RPBE//rev-vdW-DF2 predicts that the step CH3CH(CH3)OH* → CH3CH(CH3)O* + H* on hfac-precovered Rh(111) (1.3 hfac/nm²) (1.57 nm² cell, hfac: hexafluoroacetylacetonate) (remark: the barrier may be too high, as the path starts above the reactants' lowest state) has an activation barrier relative to the adsorbed reactant of 1.21 eV.

r²SCAN+rVV10//rev-vdW-DF2 predicts that the surface reaction H2(ad) → 2 H(ad) on Ru(0001) with coadsorbed NH (9.8 nm⁻²) (periodic surface cell of 1.02 square nanometres) (remark: the same calculation in rev-vdW-DF2 missed its lab check on clean surfaces' barriers; the layer rearranges into a higher form than its reference, and a lower one may exist; getting through the layer probably has a higher barrier; the top lies below the separated reactants or products) has an activation barrier relative to the adsorbed reactant of -0.06 eV, an activation energy of the reverse reaction from the separately adsorbed products of 0.41 eV and an apparent activation energy relative to the gas-phase reactant of -0.18 eV.

optB88-vdW//rev-vdW-DF2 gives the reaction IrCp(CO)* → Ir(CO)* + (Cp)* on Ir(100) (remark: the same calculation in rev-vdW-DF2 missed its lab check; an adsorbate's ring lies on the surface, and has nearly left its metal) an activation barrier relative to the adsorbed reactant of 0.90 eV.